Q: What does PET-OMat-S (machine-learned potential) give for MgIn2S3 [P-3m1]?
A: The single-crystal elastic constant C44 is 25.00 GPa, the VRH Poisson's ratio is 0.302, the longitudinal sound speed in the polycrystalline material is 4.583 km s⁻¹, the S-wave velocity of the polycrystalline material is 2.439 km s⁻¹ and the elastic Debye temperature θ_D is 292.7 K.

Task: estimate the GGA-PBEsol result for LiLuO2 [I4_1/amd] (+0.75% (110) biaxial strain).
Answer: average volume per atom 11.9 Å³/atom

Q: What does PBEsol+D3(BJ) give for CdHg3S4 [R3m] (uniaxial strain ε = +2.4% along [1-100])?
A: The average volume per atom is 24.9 Å³/atom.

Q: What does r²SCAN give for Ti3Co2PtSi3 [Cm] (uniaxial strain ε = +1% along [001])?
A: The average volume per atom is 14.8 Å³/atom.

Task: estimate the r²SCAN-L result for YCu2Ga2 [P4/nmm] (remark: doubtful).
Answer: density of states N(E) averaged over approximately E_F ± 0.2 eV 0.489 states/eV per atom

Task: estimate the HSE result for Ir3Pt2Al5 [P4/mmm] (+2% biaxial strain in the (001) plane, other dimensions held).
Answer: theoretical band-gap energy 0.00 eV

Task: estimate the rev-vdW-DF2 result for InAl3S4 [P6_3mc] (+3% (0001) biaxial strain) (remark: doubtful: two programs disagree under rev-vdW-DF2).
Answer: ΔE vs. the undeformed cell 14.49 meV/atom

Task: estimate the r²SCAN result for Sc2Zr6AsP3 [Amm2].
Answer: average volume per atom 18.9 Å³/atom